Calculations on Ni20Al3B6 (Fm-3m) with r2SCAN yield a shear modulus of 100 GPa and a Young's modulus of 263 GPa. With r2SCAN, we obtain for lanthanum gallium selenide (LaGaSe2) (Pm) a shear modulus of 38 GPa and a Young's modulus of 95 GPa. With r2SCAN+rVV10, we obtain for magnesium platinum oxide (Mg2PtO4) (Imma) a formation energy of -2.05 eV/atom. Calculations on calcium aluminum chromium oxide (Ca2AlCrO5) (Ima2) with r2SCAN+U yield a free path beyond which half of the heat is carried at 300 K by the Boltzmann equation in r2SCAN+U of 24.0 nm and a share of the heat-carrying phonons' scattering that is by four-phonon collisions at 300 K by the Boltzmann equation in r2SCAN+U of 13.2 %. With r2SCAN with the gap of HSE06, with independent particles, we obtain for CuGaSiSe4 (I-4) a highest principal refractive index at 1550 nm of 2.65. With r2SCAN+rVV10, we obtain for Ga4GeS4 (Pa-3) a net magnetic moment of 0.00 μB/atom. Calculations on CuScSeS (P3m1) with at 0 K, r2SCAN yield a largest clamped Pockels coefficient r of 5.08 pm/V, a clamped n³r over the permittivity along the field in the best direction of 12.75 pm/V and a largest clamped n³r of 160.7 pm/V. With Meep, on r2SCAN, we obtain for ThPtAg (Cmcm) a wire-grid extinction ratio at 248 nm of 27.9 dB and a wire-grid transmittance at 248 nm of 45 %. Calculations on Ba3SbBO3 (P6_3/mmc) with Boltzmann equation in r2SCAN+rVV10 yield a share of the lattice thermal conductivity that is tunnelling between modes at 300 K by the Boltzmann equation in r2SCAN of 6.09 %, a ratio of the best direction's lattice thermal conductivity to the worst's at 300 K by the Boltzmann equation in r2SCAN of 1.15, a lattice thermal conductivity in its worst direction at 300 K by the Boltzmann equation in r2SCAN of 1.89 W/(m K), a mean width of the phonons, as a share of their frequency, at 300 K by the Boltzmann equation in r2SCAN of 2.95 % and a mean lattice thermal conductivity at 300 K by the Boltzmann equation in r2SCAN of 2.07 W/(m K). With HSE06, we obtain for copper manganese indium selenide (CuMnInSe3) (P-4) a theoretical least direct gap of 1.42 eV and a theoretical band gap with spin-orbit coupling of 1.39 eV. With r2SCAN, we obtain for Zr2BC (Cmcm) a shear modulus of 143 GPa and a Young's modulus of 346 GPa. With r2SCAN, we obtain for the (101) surface of manganese palladium germanide (MnPd7Ge2) (I4/mmm) a surface energy of 1.40 J/m2. With r2SCAN, we obtain for copper gallium phosphide (Cu5GaP) (P4/mmm) a volume of 12.7 Å³/atom. With r2SCAN, we obtain for Zr2GeTe (R3m) a density of 7.00 g/cm³, an energy above competing phases of 23 meV/atom, a cohesive energy of 5.34 eV/atom and a states at Fermi level of 0.10 per eV per atom. Calculations on chalcopyrite copper aluminium diselenide (temperature: 300, mass of: Se, mass: 127.6) with Boltzmann equation in r2SCAN, with Se's mass set to 127.6 yield a share of the lattice thermal conductivity that is tunnelling between modes at 300 K by the Boltzmann equation in r2SCAN, with one element's mass changed of 1.45 %, a share of the heat-carrying phonons' scattering that is by four-phonon collisions at 300 K by the Boltzmann equation in r2SCAN, with one element's mass changed of 18.8 %, a free path beyond which half of the heat is carried at 300 K by the Boltzmann equation in r2SCAN, with one element's mass changed of 142.8 nm, a lattice thermal conductivity along a at 300 K by the Boltzmann equation in r2SCAN, with one element's mass changed of 7.28 W/(m K), a lattice thermal conductivity along b at 300 K by the Boltzmann equation in r2SCAN, with one element's mass changed of 7.28 W/(m K) and a lattice thermal conductivity along c at 300 K by the Boltzmann equation in r2SCAN, with one element's mass changed of 7.67 W/(m K). Calculations on barium monoferrite (BaFe2O4) (Cmc2_1) with r2SCAN+U (remark: without LO-TO splitting) yield a highest zone-center phonon frequency of 777 cm-1. With HSE06, we obtain for Ba6ThO8 (Fm-3m) a theoretical least direct gap of 4.09 eV. Calculations on LiAl(CO3)2 (R-3) with r2SCAN+U yield a bulk modulus of 88 GPa. Calculations on LiSiBO4 (I-4) with HSE06, of the electrons alone, at long wavelengths yield a birefringence of 0.009 and a refractive index of 1.600. Calculations on intermetallic Y4NiGa3 (Pmm2) with r2SCAN yield a volume of 23.0 Å³/atom. Calculations on a (10-10)-oriented intermetallic BaPd3Sn2 surface (P6mm) with r2SCAN (remark: perhaps lowered by a distortion) yield a surface energy of 0.86 J/m2. With r2SCAN, we obtain for HfSnO4 (P2/c) (temperature: 300) a lattice thermal conductivity in its best direction at 300 K by the Boltzmann equation in r2SCAN of 18.13 W/(m K), a mean lattice thermal conductivity with one isotope of each element at 300 K by the Boltzmann equation in r2SCAN of 16.19 W/(m K), a share of the heat-carrying phonons' scattering that is by four-phonon collisions at 300 K by the Boltzmann equation in r2SCAN of 2.8 %, a free path beyond which half of the heat is carried at 300 K by the Boltzmann equation in r2SCAN of 76.4 nm, a lattice thermal conductivity along a at 300 K by the Boltzmann equation in r2SCAN of 17.02 W/(m K) and a lattice thermal conductivity along b at 300 K by the Boltzmann equation in r2SCAN of 13.01 W/(m K). Calculations on 9R-barium manganite (temperature: 300, mass of: Ba, mass: 55.0) with Boltzmann equation in r2SCAN+U, with Ba's mass set to 55 (remark: without scattering by spins) yield a lattice thermal conductivity along b at 300 K by the Boltzmann equation in r2SCAN+U, with one element's mass changed of 7.47 W/(m K) and a lattice thermal conductivity along c at 300 K by the Boltzmann equation in r2SCAN+U, with one element's mass changed of 8.58 W/(m K). With r2SCAN, we obtain for ordered MgTe0.75S0.25 (P-43m) an electronic permittivity by r2SCAN of 4.76.